Computed values

α-cristobalite SiO2(101) with 4.9 single silanols per nm², band of the Hf-O stretch of O bonded to Ge and Hf (mixed with the Ge-O stretch of O bonded to Ge and Hf; one mode per cell) at the reacting site after the step Ge-O-H* + HfCl4 → Ge-O-HfCl3* + HCl (earlier: GeCl4 binds at O-H and loses Cl as HCl, then H2O replaces the grafted group's Cl with OH, releasing HCl (three times)), 1.6 nm² cell / PBEsol (remark: the product may have lower forms) / mean bond length ⟨r⟩ of the stretching bonds 1.922 Å